Calculated properties

Calculations on an O atom (bonded to 1 In and 2 Ga; 2.80 Å from the defect) at an O vacancy holding one H (charge +1; as H on metal; the missing O was bonded to 2 In and 2 Ga; nearest metals Ga at 1.8 Å, Ga at 2.2 Å, In at 2.3 Å, In at 2.7 Å and Ga at 3.5 Å) in a-InGaO (In:Ga = 1:2) with LAK on r²SCAN geometries (remark: such values missed their lab check; a learned potential made the glass; includes a lasting rearrangement of the glass) yield a ¹⁷O quadrupole coupling C_Q (eQV_zz/h) of 4.85 MHz.
With r²SCAN+rVV10, we obtain for the reaction In(CH3)3(g) → In(CH3)2* + CH3* (dissociative adsorption; In(CH3)2 goes to the N atom and CH3 to the Al atom) at two bonded surface atoms (bare Al and bare N) on clean AlN(112̄0) surface (1.07 nm² surface cell) (remark: the saddle covers only part of the step) a ZPE contribution to the surface reaction barrier E_a, referenced to the adsorbed reactant of -0.04 eV and a ZPE correction to the transition state energy, referenced to the separated reactants of 0.04 eV.